Computed values

We ran ωB97M-V/C-PCM//B3LYP-D4 on the cleavage of the Sc–N bond by aqueous F⁻ in the Sc(OH)2(H2O)-NHSc(OH)2(H2O) cluster model of ScN (pathway with the entering group first bound to the metal, at 1 M etchant with 3 more explicit waters) (remark: this method missed its lab check; includes the metal's uptake of water; the metal may hold too few waters; forms with a further bridge, which can be much lower, were left out) and found that its relative Gibbs energy of the pre-reactive complex (25 °C, separated reactants as zero) is -49.5 kJ mol⁻¹, its Gibbs free energy of the first transition state (Sc-F bond formation) relative to the separated reactants at 25 °C is -33.4 kJ mol⁻¹, its ΔG of the intermediate vs. separated reactants (bond intact, new ligand other than H2O on the metal, 25 °C) is -106.2 kJ mol⁻¹, its free-energy change from the separated reactants to the second transition state (Sc–N bond scission accompanied by hydrogen transfer) at 25 °C is -52.6 kJ mol⁻¹ and its ΔGPC relative to isolated reactants (T = 25 °C) is -128.7 kJ mol⁻¹. When the aqueous SiF3-OPO(OH)2 + HF reaction (Si–O cleavage, cluster model of phosphosilicate glass) (3 extra explicit H2O, [etchant] = 1 M, associative pathway) is calculated with PBE0-D3(BJ)/SMD//B3LYP-D4 (remark: this method missed its lab check), the relative Gibbs energy of the pre-reactive complex (25 °C, separated reactants as zero) is -5.8 kJ mol⁻¹, the relative Gibbs energy of TS1 (Si-F bond forming and H transfer, 25 °C, separated reactants taken as zero) is -1.0 kJ mol⁻¹, the G_rel of the 1st intermediate (adduct, T = 25 °C, referenced to separated reactants) is -45.2 kJ mol⁻¹, the Gibbs energy of the Si–O bond-forming transition state (TS2) at 25 °C measured from the reactants at infinite separation is -29.0 kJ mol⁻¹, the ΔG(separated reactants → adduct Int2) at 25 °C is -48.6 kJ mol⁻¹ and the free energy of the third activated complex (H transfer) relative to the sum of the individual reactant free energies at 25 °C is -9.7 kJ mol⁻¹. We ran ωB97M-V/C-PCM//B3LYP-D4 on Si nitride Si-N bond cleavage by HF + H3O⁺ (Si(OH)3-NHSiF3 cluster, water as solvent) (1 M pre-complexed etchant, +3 explicit H2O, associative route) (remark: this method missed its lab check) and found that its relative Gibbs energy of the pre-reactive complex (25 °C, separated reactants as zero) is 29.4 kJ mol⁻¹, its relative Gibbs energy of TS1 (Si-F bond forming and H transfer, 25 °C, separated reactants taken as zero) is 64.6 kJ mol⁻¹, its G_rel of the 1st intermediate (adduct, T = 25 °C, referenced to separated reactants) is 41.1 kJ mol⁻¹, its ΔG(separated reactants → adduct Int2) at 25 °C is 9.4 kJ mol⁻¹, its free energy of the third activated complex (H transfer) relative to the sum of the individual reactant free energies at 25 °C is 40.8 kJ mol⁻¹ and its Gibbs free energy of the third intermediate (adduct) relative to the separated reactants at 25 °C is 6.0 kJ mol⁻¹. When the aqueous cleavage of the Si-Ge bond of SiH2F-GeH3 (a cluster model of SiGe) by OH⁻ (3 further explicit waters, etchant at 1 mol/L, associative path) is calculated with PBE0-D3(BJ)/SMD//B3LYP-D4 (remark: this method missed its lab check), the relative Gibbs energy of the pre-reactive complex (25 °C, separated reactants as zero) is 34.3 kJ mol⁻¹, the G_rel of the 1st intermediate (adduct, T = 25 °C, referenced to separated reactants) is -15.1 kJ mol⁻¹, the Gibbs free energy of TS2 (Si–Ge bond cleavage) relative to the separated reactants at 25 °C is -12.6 kJ mol⁻¹, the ΔG of the second intermediate vs. separated reactants (bond broken, new group bound to the center, 25 °C) is -24.7 kJ mol⁻¹, the free energy of the third activated complex (H transfer) relative to the sum of the individual reactant free energies at 25 °C is -22.5 kJ mol⁻¹ and the ΔGPC relative to isolated reactants (T = 25 °C) is -88.9 kJ mol⁻¹. When the aqueous cleavage of the Si-O bond of Si(OH)3-OAl(OH)3⁻ (a cluster model of a silicate of Al) by HF with H3O⁺ (1 M pre-complexed etchant, +3 explicit H2O, associative route) is calculated with r²SCAN-D4/SMD//B3LYP-D4 (remark: this method missed its lab check; includes the metal's uptake of water; the metal may hold too few waters; forms with a further bridge, which can be much lower, were left out), the relative Gibbs energy of the pre-reactive complex (25 °C, separated reactants as zero) is -46.9 kJ mol⁻¹, the Gibbs free energy of the first transition state (Si-F bond formation) relative to the separated reactants at 25 °C is 5.1 kJ mol⁻¹, the G_rel of the 1st intermediate (adduct, T = 25 °C, referenced to separated reactants) is -7.3 kJ mol⁻¹, the ΔG(separated reactants → adduct Int2) at 25 °C is -23.8 kJ mol⁻¹, the free energy of the third activated complex (H transfer) relative to the sum of the individual reactant free energies at 25 °C is -5.2 kJ mol⁻¹ and the Gibbs free energy of the third intermediate (adduct) relative to the separated reactants at 25 °C is -9.8 kJ mol⁻¹. When water-induced Si–O bond rupture in the HSQ model compound SiH2(OSiH3)–OSiH3 in aqueous media (microsolvated by 3 additional waters, in pure water, associative channel) is calculated with LC-ωPBE-D3(BJ)/SMD//B3LYP-D4 (remark: this method missed its lab check), the relative Gibbs energy of the pre-reactive complex (25 °C, separated reactants as zero) is 26.5 kJ mol⁻¹, the G_rel of the 1st intermediate (adduct, T = 25 °C, referenced to separated reactants) is 48.8 kJ mol⁻¹, the Gibbs free energy of the second transition state (H transfer) relative to the separated reactants at 25 °C is 72.9 kJ mol⁻¹, the ΔG(separated reactants → adduct Int2) at 25 °C is 73.3 kJ mol⁻¹ and the ΔGPC relative to isolated reactants (T = 25 °C) is 29.9 kJ mol⁻¹. We ran LC-ωPBE-D3(BJ)/SMD//B3LYP-D4 on the aqueous cleavage of the In-O bond of In(OH)2(H2O)-OZn(OH)(H2O)2 (a cluster model of an oxide of In, Ga, Zn or Sn, such as IGZO or ITO) by HF with H3O⁺ (extra explicit H2O: 3, etchant: 1 mol/L, preassociated, pathway: metal binds incoming ligand first) (remark: this method missed its lab check; includes the metal's uptake of water; the metal may hold too few waters; forms with a further bridge, which can be much lower, were left out) and found that its relative Gibbs energy of the pre-reactive complex (25 °C, separated reactants as zero) is -98.3 kJ mol⁻¹, its Gibbs free energy of the first transition state (In-F bond formation) relative to the separated reactants at 25 °C is -69.7 kJ mol⁻¹, its Gibbs free energy of the first intermediate (bond intact, new non-water ligand on the metal) relative to the separated reactants at 25 °C is -103.0 kJ mol⁻¹, its Gibbs free energy change from the isolated reactants to the second transition state (involving 2 H transfers) at 25 °C is -62.3 kJ mol⁻¹, its Gibbs free energy change at 25 °C from the separated reactants to the second intermediate, with the bond intact and a new non-water ligand on the metal center is -60.2 kJ mol⁻¹ and its ΔGPC relative to isolated reactants (T = 25 °C) is -82.9 kJ mol⁻¹. When the Ge wet-etch step modeled by Ge-Ge cleavage of the Ge(GeH3)3-GeH3 cluster with HF in water (direct reaction in 1 M etchant without forming an adduct, 3 extra explicit solvent waters) is calculated with r²SCAN-D4/SMD//B3LYP-D4 (remark: this method missed its lab check), the relative Gibbs energy of the pre-reactive complex (25 °C, separated reactants as zero) is 27.3 kJ mol⁻¹, the ΔG(separated reactants → TS, 25 °C) for concerted Ge–F formation, Ge–Ge cleavage and 4 H transfers is 171.6 kJ mol⁻¹ and the ΔGPC relative to isolated reactants (T = 25 °C) is 53.5 kJ mol⁻¹. When the splitting of the silicon model compound Si(SiH3)(OH)2-SiH3 at the Si-Si bond by the H2F3⁻ anion in water (3 extra explicit H2O, [etchant] = 1 M, associative pathway) is calculated with ωB97M-V/SMD//B3LYP-D4 (remark: this method missed its lab check), the relative Gibbs energy of the pre-reactive complex (25 °C, separated reactants as zero) is 12.5 kJ mol⁻¹, the ΔG_TS1 vs. isolated reactants (Si–F bond making plus 3 H transfers, T = 25 °C) is 42.9 kJ mol⁻¹, the free energy of the adduct intermediate relative to the isolated reactants at 25 °C is 30.2 kJ mol⁻¹, the Gibbs free energy of TS2 (Si–Si cleavage with 4 H transfers) relative to the separated reactants at 25 °C is 48.4 kJ mol⁻¹ and the ΔGPC relative to isolated reactants (T = 25 °C) is -121.4 kJ mol⁻¹. When the aqueous cleavage of the Si-N bond of Si(NH2)3-N(SiH3)2 (a cluster model of silicon nitride) by HO2⁻ (keeping its O-O bond) (3 further explicit waters, etchant at 1 mol/L, associative path) is calculated with PBE0-D3(BJ)/SMD//B3LYP-D4 (remark: this method missed its lab check), the relative Gibbs energy of the pre-reactive complex (25 °C, separated reactants as zero) is 12.9 kJ mol⁻¹, the Gibbs free energy of the first transition state (Si-O bond formation) relative to the separated reactants at 25 °C is 41.8 kJ mol⁻¹, the free energy of the adduct intermediate relative to the isolated reactants at 25 °C is 31.8 kJ mol⁻¹, the free-energy change from the separated reactants to the second transition state (Si–N bond scission accompanied by hydrogen transfer) at 25 °C is 66.7 kJ mol⁻¹ and the ΔGPC relative to isolated reactants (T = 25 °C) is -11.9 kJ mol⁻¹. We ran DLPNO-CCSD(T)/CBS//B3LYP-D4 plus ωB97M-V/SMD solvation on silicon–bromine bond cleavage by HF in aqueous media on a halogen-etched silicon surface modeled as a Si(SiH3)3–Br cluster (no further explicit waters, etchant at 1 mol/L, direct path with no adduct) (remark: this method missed its lab check) and found that its relative Gibbs energy of the pre-reactive complex (25 °C, separated reactants as zero) is 25.4 kJ mol⁻¹, its Gibbs free energy of the transition state (Si–F formation, Si–Br cleavage and H transfer) relative to the separated reactants at 25 °C is 164.4 kJ mol⁻¹ and its ΔGPC relative to isolated reactants (T = 25 °C) is 20.1 kJ mol⁻¹. We ran r²SCAN-D4/SMD//B3LYP-D4 on the aqueous cleavage of the Ge-O bond of GeH3-OH by F⁻ (3 further explicit waters, etchant at 1 mol/L, associative path) (remark: this method missed its lab check) and found that its relative Gibbs energy of the pre-reactive complex (25 °C, separated reactants as zero) is 22.4 kJ mol⁻¹, its free energy of the adduct intermediate relative to the isolated reactants at 25 °C is 36.3 kJ mol⁻¹ and its ΔGPC relative to isolated reactants (T = 25 °C) is 36.6 kJ mol⁻¹. When the aqueous cleavage of the Si-Br bond of SiH2(SiH3)-Br (a cluster model of silicon after a halogen's etch) by OH⁻ (3 further explicit waters, etchant at 1 mol/L, direct path with no adduct) is calculated with r²SCAN-D4/SMD//B3LYP-D4 (remark: this method missed its lab check), the relative Gibbs energy of the pre-reactive complex (25 °C, separated reactants as zero) is 30.2 kJ mol⁻¹ and the ΔGPC relative to isolated reactants (T = 25 °C) is -97.7 kJ mol⁻¹. We ran PBE0-D3(BJ)/SMD//B3LYP-D4 on breaking of the Hf–O bond in the HfO2 model compound Hf(OH)3-OHf(OH)3 by the HO2⁻ ion (its O–O bond remaining unbroken) under aqueous conditions (pathway with the entering group first bound to the metal, at 1 M etchant with 3 more explicit waters) (remark: this method missed its lab check; includes the metal's uptake of water; the metal may hold too few waters; forms with a further bridge, which can be much lower, were left out) and found that its relative Gibbs energy of the pre-reactive complex (25 °C, separated reactants as zero) is -86.6 kJ mol⁻¹, its Gibbs free energy of the first intermediate (bond intact, new non-water ligand on the metal) relative to the separated reactants at 25 °C is -117.5 kJ mol⁻¹, its Gibbs free energy change at 25 °C from the separated reactants to the second intermediate, with the bond intact and a new non-water ligand on the metal center is -117.7 kJ mol⁻¹, its ΔG(TS3, Hf–O cleavage) vs. separated reactants at 25 °C is -62.9 kJ mol⁻¹ and its ΔGPC relative to isolated reactants (T = 25 °C) is -75.8 kJ mol⁻¹. When the oxidative attack of HOCl on the Si–Si bond of Si(SiH3)F2–SiH3 (a cluster representing silicon) in water (extra explicit H2O: 3, etchant: 1 mol/L, reaction type: multistep oxidation) is calculated with ωB97M-V/SMD//B3LYP-D4 (remark: this method missed its lab check), the relative Gibbs energy of the pre-reactive complex (25 °C, separated reactants as zero) is 19.6 kJ mol⁻¹, the free energy of the adduct intermediate relative to the isolated reactants at 25 °C is 33.5 kJ mol⁻¹, the Gibbs energy of the second transition state relative to the separated reactants (Si-O forms, Si-Si breaks and O-Cl breaks, 25 °C) is 63.3 kJ/mol and the ΔGPC relative to isolated reactants (T = 25 °C) is -465.0 kJ mol⁻¹. When Ge-O bond breaking by HF(aq) plus H3O⁺(aq) in GeO2 modeled as a Ge(OH)2F-OGe(OH)3 cluster (1 M pre-complexed etchant, +3 explicit H2O, associative route) is calculated with PBE0-D3(BJ)/SMD//B3LYP-D4 (remark: this method missed its lab check), the relative Gibbs energy of the pre-reactive complex (25 °C, separated reactants as zero) is 8.0 kJ mol⁻¹, the Gibbs free energy of the first transition state (Ge-F bond formation) relative to the separated reactants at 25 °C is 26.6 kJ mol⁻¹, the G_rel of the 1st intermediate (adduct, T = 25 °C, referenced to separated reactants) is 8.1 kJ mol⁻¹, the Gibbs free energy of the second transition state (H transfer) relative to the separated reactants at 25 °C is 6.6 kJ mol⁻¹, the ΔG(separated reactants → adduct Int2) at 25 °C is 7.6 kJ mol⁻¹ and the ΔGPC relative to isolated reactants (T = 25 °C) is -2.2 kJ mol⁻¹. We ran PBE0-D3(BJ)/SMD//B3LYP-D4 on aqueous Si-N scission with HF2⁻ as the etching species (Si(NH2)3-NHBH2 cluster for SiBN) (3 extra explicit H2O, [etchant] = 1 M, associative pathway) (remark: this method missed its lab check) and found that its relative Gibbs energy of the pre-reactive complex (25 °C, separated reactants as zero) is 18.4 kJ mol⁻¹, its Gibbs free energy of the first transition state (Si-F bond formation) relative to the separated reactants at 25 °C is 32.4 kJ mol⁻¹, its G_rel of the 1st intermediate (adduct, T = 25 °C, referenced to separated reactants) is -19.6 kJ mol⁻¹, its Gibbs free energy of the second transition state (H transfer) relative to the separated reactants at 25 °C is 72.1 kJ mol⁻¹, its ΔG(separated reactants → adduct Int2) at 25 °C is 46.7 kJ mol⁻¹ and its ΔG‡ for Si-N cleavage with H transfer via TS3 measured from the separated reactants at 25 °C is 57.0 kJ mol⁻¹. When aqueous silicon–hydrogen bond oxidation in the Si(GeH3)(OH)2–H cluster model of SiGe with HO2⁻ as the oxidizing agent (extra explicit H2O: 3, etchant: 1 mol/L, reaction type: multistep oxidation) is calculated with PBE0-D3(BJ)/SMD//B3LYP-D4 (remark: this method missed its lab check), the relative Gibbs energy of the pre-reactive complex (25 °C, separated reactants as zero) is -16.9 kJ mol⁻¹, the Gibbs free energy of the first transition state (Si-O bond formation) relative to the separated reactants at 25 °C is 21.6 kJ mol⁻¹, the free energy of the adduct intermediate relative to the isolated reactants at 25 °C is 1.1 kJ mol⁻¹, the relative free energy ΔG of transition state 2 (H–O formation with rupture of Si–H and O–O) at 25 °C with the separated reactants taken as zero is 35.0 kJ mol⁻¹ and the ΔGPC relative to isolated reactants (T = 25 °C) is -457.7 kJ mol⁻¹. We ran ωB97M-V/SMD//B3LYP-D4 on Ga–Sb bond oxidation in GaCl2(H2O)-SbH2 (GaSb cluster model) by aqueous H2O2 (extra explicit H2O: 3, etchant: 1 mol/L, reaction type: multistep oxidation) (remark: this method missed its lab check; includes the metal's uptake of water; the metal may hold too few waters) and found that its relative Gibbs energy of the pre-reactive complex (25 °C, separated reactants as zero) is 8.0 kJ mol⁻¹, its Gibbs energy of the intermediate relative to the separated reactants (with the bond whole and no new group other than water on the metal after the oxidant has split, 25 °C) is -260.3 kJ/mol, its Gibbs energy of the second transition state relative to the separated reactants (Ga-O forms and Ga-Sb breaks, 25 °C) is -252.4 kJ/mol and its ΔGPC relative to isolated reactants (T = 25 °C) is -337.1 kJ mol⁻¹. We ran PBE0-D3(BJ)/SMD//B3LYP-D4 on the aqueous cleavage of the Ga-O bond of Ga(OH)2(H2O)-OSn(OH)3 (a cluster model of an oxide of In, Ga, Zn or Sn, such as IGZO or ITO) by H2O2 (keeping its O-O bond) (3 further explicit waters, etchant at 1 mol/L, a path on which the metal first binds the new group) (remark: this method missed its lab check; includes the metal's uptake of water; the metal may hold too few waters; forms with a further bridge, which can be much lower, were left out) and found that its relative Gibbs energy of the pre-reactive complex (25 °C, separated reactants as zero) is -46.6 kJ mol⁻¹, its relative Gibbs energy of TS1 (Ga-O bond forming and H transfer, 25 °C, separated reactants taken as zero) is -3.4 kJ mol⁻¹, its ΔG of the intermediate vs. separated reactants (bond intact, new ligand other than H2O on the metal, 25 °C) is -52.4 kJ mol⁻¹, its Gibbs free energy of TS2 (Ga–O bond cleavage) relative to the separated reactants at 25 °C is 4.7 kJ mol⁻¹ and its ΔGPC relative to isolated reactants (T = 25 °C) is -25.9 kJ mol⁻¹. We ran DLPNO-CCSD(T)/CBS//B3LYP-D4 plus ωB97M-V/SMD solvation on the aqueous oxidation of the Si-Si bond of Si(OH)3-SiH3 (a cluster model of silicon) by HO2⁻ (1 further explicit water, etchant at 1 mol/L, multistep oxidation) (remark: this method missed its lab check; with so few waters the separated reactants lie too high, so the etchant seems too reactive) and found that its relative Gibbs energy of the pre-reactive complex (25 °C, separated reactants as zero) is -14.3 kJ mol⁻¹, its Gibbs free energy of the first transition state (Si-O bond formation) relative to the separated reactants at 25 °C is 8.2 kJ mol⁻¹, its free energy of the adduct intermediate relative to the isolated reactants at 25 °C is -10.1 kJ mol⁻¹, its relative Gibbs energy of TS2 at 25 °C (forming Si-O, breaking Si-Si and O-O, transferring H, separated reactants = 0) is 2.8 kJ mol⁻¹ and its ΔGPC relative to isolated reactants (T = 25 °C) is -566.5 kJ mol⁻¹. When the breaking of the Ge-O bond in a cluster model of GeO2, GeCl2(OH)-OGeH3, on reaction with HCl in the aqueous phase (1 M pre-complexed etchant, +3 explicit H2O, associative route) is calculated with r²SCAN-D4/SMD//B3LYP-D4 (remark: this method missed its lab check), the relative Gibbs energy of the pre-reactive complex (25 °C, separated reactants as zero) is 10.7 kJ mol⁻¹, the Gibbs free energy of the first transition state (Ge-Cl bond formation) relative to the separated reactants at 25 °C is 31.7 kJ mol⁻¹, the G_rel of the 1st intermediate (adduct, T = 25 °C, referenced to separated reactants) is 27.2 kJ mol⁻¹, the ΔG(separated reactants → adduct Int2) at 25 °C is 31.8 kJ mol⁻¹, the ΔG(TS3, Ge–O cleavage) vs. separated reactants at 25 °C is 46.7 kJ mol⁻¹ and the ΔGPC relative to isolated reactants (T = 25 °C) is 29.4 kJ mol⁻¹. When Si-O bond breaking by HF(aq) plus H3O⁺(aq) in SiO2 modeled as a Si(OH)3-OSiH3 cluster (1 M pre-complexed etchant, +3 explicit H2O, associative route) is calculated with PBE0-D3(BJ)/SMD//B3LYP-D4 (remark: this method missed its lab check), the relative Gibbs energy of the pre-reactive complex (25 °C, separated reactants as zero) is 21.3 kJ mol⁻¹, the relative Gibbs energy of TS1 (Si-F bond forming and H transfer, 25 °C, separated reactants taken as zero) is 65.8 kJ mol⁻¹, the G_rel of the 1st intermediate (adduct, T = 25 °C, referenced to separated reactants) is 46.1 kJ mol⁻¹, the Gibbs free energy of the second transition state (H transfer) relative to the separated reactants at 25 °C is 47.7 kJ mol⁻¹, the ΔG(separated reactants → adduct Int2) at 25 °C is 42.4 kJ mol⁻¹ and the ΔG(TS3, Si–O cleavage) vs. separated reactants at 25 °C is 46.2 kJ mol⁻¹. We ran r²SCAN-D4/SMD//B3LYP-D4 on HF2⁻ attack on Si(OH)3-OH in aqueous solution with Si–O bond cleavage (3 extra explicit H2O, [etchant] = 1 M, associative pathway) (remark: this method missed its lab check) and found that its relative Gibbs energy of the pre-reactive complex (25 °C, separated reactants as zero) is -5.8 kJ mol⁻¹, its relative Gibbs energy of TS1 (Si-F bond forming and H transfer, 25 °C, separated reactants taken as zero) is 40.2 kJ mol⁻¹, its G_rel of the 1st intermediate (adduct, T = 25 °C, referenced to separated reactants) is 22.7 kJ mol⁻¹, its Gibbs free energy change from the isolated reactants to the second transition state (involving 2 H transfers) at 25 °C is 23.9 kJ mol⁻¹, its ΔG(separated reactants → adduct Int2) at 25 °C is 18.9 kJ mol⁻¹ and its ΔG(TS3, Si–O cleavage) vs. separated reactants at 25 °C is 23.2 kJ mol⁻¹.